Simulation summary

Within r²SCAN, the neutral In vacancy (site 6 of 6) in rhombohedral ordered In0.75Al0.25P0.875Sb0.125 (space group R3m) (supercell size: 48 atoms) (remark: doubtful: the moment doesn't fit the electron count, so bands are partly filled on this k-mesh) is found to have a total magnetization of the cell of 1.75 μ_B and a largest on-site spin moment of 0.493 μ_B.

Within r2SCAN+D3(BJ), monoclinic yttrium scandium indium nitride Y3Sc2InN6 (100) (space group C2/m) (t_film = 15.0 Å) is found to have an ionization potential of 3.19 eV.

Within PBEsol+DMFT, cubic intermetallic ScZrCoZn (space group F-43m) is found to have a largest long-lived d-shell local moment in the paramagnetic state of 0.390 μ_B and a largest instantaneous d-electron local moment of 1.511 μ_B.

Substitutional Cu on the Cd site (site 4 of 5) in trigonal Cd5ZnSTe5 (space group P3m1) (substituted fraction x = 1/15) was studied in optB88-vdW (remark: doubtful), where its total magnetization of the cell equals 0.363 μ_B and its largest on-site spin moment equals 0.116 μ_B.

rhombohedral ordered Cs0.2Rb0.8I (space group R-3m) was studied in HSE06, where its volume equals 53.1 Å³/atom.

tetragonal intermetallic Au4In5Sn3 (space group I-42m) was studied in PET-OMAD-S (machine-learned potential), where its elastic constant C44 equals 8.67 GPa and its Poisson's ratio (Voigt–Reuss–Hill average) equals 0.432.

A film, in (110) orientation, of lanthanum copper tin antimonide LaCu2SnSb (t_film ≈ 9 Å, surface ∥ parent {100}_tet, Ag replacing the outermost Cu) was studied in HSE06 (remark: doubtful), where its density of electronic states g(E) within roughly 0.2 eV on either side of the Fermi level equals 0.312 states/eV per atom.

monoclinic gallium vanadium oxide Ga2V2O7 (110) (space group C2/m) (t_film = 14.6 Å) was studied in HSE06, where its largest on-site spin moment equals 1.396 μ_B.

2H Cu3Al martensite was studied in PBEsol, where its density of electronic states g(E) within roughly 0.4 eV on either side of the Fermi level equals 0.301 states/eV per atom.

Within r²SCAN, Sb substituting for Cu in chalcopyrite CuGaS2 (space group I-42d) (1 in 8) is found to have a unit-cell parameter a of 5.348 Å, a lattice constant c of 10.83 Å, an avg. dopant–NN distance (4 neighbors) of 2.679 Å and a volumetric strain based on volume per atom of 4.085 %.

trigonal magnesium cadmium zinc telluride MgCdZn4Te6 (space group P3m1) was studied in r²SCAN, where its calculated largest eigenvalue gap in the neighborhood of the Fermi level equals 1.472 eV and its calculated E_LUMO − E_HOMO equals 1.472 eV.

Within r²SCAN, Sn substituting for Bi in Ga2SbBi (space group P-4m2) (1 in 8) is found to have a unit-cell parameter a of 4.389 Å, an avg. dopant–NN distance (4 neighbors) of 2.632 Å and a volumetric strain based on volume per atom of -0.859 %.

orthorhombic rubidium copper bromide RbCu2Br3 (space group Cmcm) was studied in HSE06, where its calculated largest eigenvalue gap in the neighborhood of the Fermi level equals 3.259 eV and its calculated E_LUMO − E_HOMO equals 3.259 eV.

Neutral Cr on the As site in cubic chromium arsenide Cr3As (space group Pm-3n) (supercell size: 32 atoms) was studied in HSE06, where its density of electronic states g(E) within roughly 0.4 eV on either side of the Fermi level equals 0.562 states/eV per atom.

Within HSE12s, substitutional Li on the Zr site in tetragonal zirconium sulfide ZrS (space group P4/nmm) (doped with 12.5% lithium) is found to have a density of electronic states g(E) within roughly 0.4 eV on either side of the Fermi level of 0.386 states/eV per atom.

Within HSEsol, the (110) surface of Li2BrI (space group I-42d) (8.6 Å film) is found to have a calculated band-gap energy of 5.54 eV.

Within PET-OMat-S (machine-learned potential), the neutral Ni vacancy (site 2 of 2) in tetragonal intermetallic Sc5PdNi4 (space group P4/mmm) (40-atom supercell, referenced to the pure elements) is found to have an E_f of 1.37 eV.

Within LDA, C substituting for O (next to 1 Al and 1 Si) in sillimanite (Al2SiO5) (space group Pnma) (1 in 20) is found to have a total magnetization of the cell of 2 μ_B and a largest on-site spin moment of 0.810 μ_B.

The neutral Se vacancy (site 4 of 4) in trigonal TaPt3S4Se4 (space group P3m1) (36-atom supercell, referenced to the pure elements) was studied in rVV10, where its E_f equals 1.55 eV.

Within HSE06, tetragonal YC2 (001) (t_film = 15.4 Å) (remark: doubtful: it includes the strain energy of another functional's geometry) is found to have an E_surf of 1.12 J/m2.

A film, in (10-11) orientation, of platinum boride Pt2B (ca. 10 Å thick, outermost platinum exchanged for palladium) was studied in HSE06, where its calculated band-gap energy equals 0.00 eV.

Within HSE06, a neutral Nb interstitial in Nb5Ga2Sb (space group I4/mcm) (32-atom cell) is found to have a density of electronic states g(E) within roughly 0.4 eV on either side of the Fermi level of 0.349 states/eV per atom.

orthorhombic intermetallic VPd2 (100) (space group Immm) (t_film = 9.4 Å) was studied in PBEsol, where its WF equals 4.47 eV.

orthorhombic iridium nickel germanide IrNiGe2 (010) (space group Pmc21) (t_film = 11.9 Å) was studied in PBEsol, where its E_surf equals 2.49 J/m2.

Within r2SCAN+rVV10+SOC, the neutral Ge vacancy (next to 1 S and 5 Te) in triclinic Ge6SSeTe4 (space group P1) (supercell size: 24 atoms) is found to have a calculated largest eigenvalue gap in the neighborhood of the Fermi level of 0.755 eV and a calculated E_LUMO − E_HOMO of 0.000 eV.

Within r²SCAN, tetragonal Sc4CSn2 (space group I4/mmm) is found to have a unit-cell parameter a of 4.451 Å and a lattice constant c of 14.95 Å.

tetragonal intermetallic MgHf2Zr (110) (space group P4mm) (t_film = 4.4 Å) was studied in rev-vdW-DF2, where its WF equals 3.83 eV.

Within r²SCAN, Rb4MnBr6 (space group R-3c) is found to have a largest on-site spin moment of 4.641 μ_B.

Within PBEsol, substitutional Nb on the Mo site in orthorhombic molybdenum phosphide MoP2 (space group Cmc21) (substituted fraction x = 1/12) is found to have a density of electronic states g(E) within roughly 0.4 eV on either side of the Fermi level of 0.211 states/eV per atom.

Within r²SCAN, tetragonal intermetallic ZrTi2Mn (110) (space group P4/mmm) (t_film = 4.2 Å) is found to have a density of electronic states g(E) within roughly 0.2 eV on either side of the Fermi level of 1.096 states/eV per atom.

Substitutional Ag on the Mg site (site 1 of 2) in rhombohedral magnesium cobalt tungsten oxide Mg2CoWO6 (space group R3) (substituted fraction x = 1/8) was studied in r²SCAN, where its total magnetization of the cell equals 13 μ_B.

A (100) film of PdPb2 (about 14 Å thick, with Ge for the outermost Pb) was studied in r2SCAN+SOC (remark: doubtful), where its density of electronic states g(E) within roughly 0.2 eV on either side of the Fermi level equals 0.598 states/eV per atom.